Calculations on GaZn$_{2}$PtSr (Imm2) with r²SCAN yield a states at Fermi level with spin-orbit coupling of 0.39 per eV per atom. Calculations on P (P$\bar{3}$m1) with r²SCAN+rVV10 yield an electron density of states mass of 1.3 m_e, an effective density of conduction states at 300 K of 3.6e+19 per cm³, a distance to the next conduction band of 1.77 eV, a hole mass of 0.55 m_e, a hole density of states mass of 2.1 m_e and an effective density of valence states at 300 K of 7.7e+19 per cm³. When P (black phosphorus, Cmce) is measured, the hole mass is 0.222 m_e (single crystal, cyclotron mass, field perpendicular to ac plane, 1.3-3.2 meV, cyclotron resonance). With r²SCAN shifted to the HSE06 gap, we obtain for Cr$_{2}$NiS$_{4}$ (C2/m) a refractive index at long wavelengths of 3.41, an electronic permittivity of 11.6, a refractive index at 589 nm of 3.88, a birefringence at long wavelengths of 0.238, a birefringence at 589 nm of 0.708 and an onset of direct absorption at 1 per μm of 1.65 eV. Calculations on Cu$_{3}$O$_{2}$H$_{2}$F$_{4}$ (P2$_{1}$/c) with r²SCAN+U yield an energy above hull of 0.0 meV/atom and a density of 4.53 g/cm³.